Calculations on Li3AmTe3 in R-3 with r2SCAN+rVV10 yield a shortest Li–Te bond length of 2.76 Å and a shortest Am–Te bond length of 3.14 Å.
Calculations on LaSn2Bi in P4/mmm with r2SCAN+rVV10 yield a bandwidth of hyperbolic dispersion of 0.00 eV and an interband ε_2 averaged over 800–2500 nm of 39.
With r2SCAN, we obtain for Bi2SnO5 in Pnma an energy above the convex hull of 87 meV/atom, an atomisation energy per atom of 4.19 eV/atom, a density of 8.37 g/cc and a formation enthalpy with spin-orbit coupling of -1.316 eV/atom.
With r2SCAN, we obtain for Ca2AgAu4Ga3 in P-4m2 a n(Ag 4d) per atom summed over filled states of 9.8, an occupied Ag 4d band center relative to the Fermi level of -4.83 eV, a n(Au 5d) per atom summed over filled states of 9.6, an occupied Au 5d band center relative to the Fermi level of -5.05 eV, a n(Ga 4s) per atom summed over filled states of 1.5 and an occupied Ga 4s band center relative to the Fermi level of -6.49 eV.
Calculations on NiPdCl6 in P-31c with r2SCAN+U+rVV10 yield a V/N of 21.9 Å³ per atom.
With r2SCAN, we obtain for TiPdZn in P-3m1 a density of states at the Fermi energy of 0.35 per eV per atom.
With r2SCAN, we obtain for W3Rh5 in Cmmm a density of states at the Fermi energy of 0.79 per eV per atom.
With r2SCAN, we obtain for Mg2CoN2 in C2/m a V/N of 11.8 Å³ per atom.